The random-alloy phase of Sn<sub>0.75</sub>Mn<sub>0.25</sub>S (No. 62) was studied in r²SCAN+rVV10 (remark: The cell didn't keep the structure that is given, since its atoms moved up to 1.4 Å from their sites, so its values are those of a distorted form), where its formation energy from the elements equals -0.58 eV/atom.

The (001) surface plane of weberite-type La<sub>3</sub>TaO<sub>7</sub> (terminated by La<sub>2</sub>O<sub>3</sub> over 2 O, from the bulk band edges) was studied in DFT-HSE06, where its electron affinity equals -0.14 eV.

Within DFT-r2SCAN, a tungsten-on-indium substitution next to a zinc vacancy in InGaZnO<sub>4</sub> (IGZO) (No. 10) (long-range-ordered alloy) (remark: W_In(+3) may not be converged) is found to have an E<sub>b</sub> (W<sub>In</sub> (q = +3) + V<sub>Zn</sub> (q = -1) -> (W<sub>In</sub>-V<sub>Zn</sub>) (q = +2), energy released on pairing) of 1.67 eV and an E<sub>b</sub> (W<sub>In</sub> (q = +3) + V<sub>Zn</sub> (q = -2) -> (W<sub>In</sub>-V<sub>Zn</sub>) (q = +1), energy released on pairing) of 2.41 eV.

Within r²SCAN with HSE06 band edges, a titanium vacancy in titanium dioxide-II (growth conditions most conducive to defect formation) is found to have an E<sub>form</sub> (E<sub>F</sub> at midgap) of 3.49 eV.

Within DFT-HSE06, the random-alloy phase of Hf<sub>0.95</sub>Sn<sub>0.05</sub>O<sub>2</sub> (No. 14) is found to have a calculated band gap in the presence of spin-orbit coupling of 5.41 eV.

A random alloy of Cr0.75Zr0.25B2 (P6/mmm) was studied in DFT-r2SCAN, where its mixing energy per atom (ΔE<sub>mix</sub>) equals 77.3 meV per atom, its regular-solution coefficient of the mixing energy equals 1.238 eV per shared site, its mass per unit volume equals 5.40 g/cm^3 and its volume expansion relative to Vegard's rule equals 1.9 %.

Within r²SCAN+rVV10, ScTiTe<sub>4</sub> (No. 10) is found to have a calculated band gap in the presence of spin-orbit coupling of 0.00 eV.

Within DFT-r2SCAN, the (010) surface plane of Cr<sub>3</sub>AlB<sub>4</sub> (No. 47) (terminated by CrAlB<sub>2</sub> over Cr<sub>2</sub>B<sub>2</sub>) is found to have an electron work function of 4.61 eV.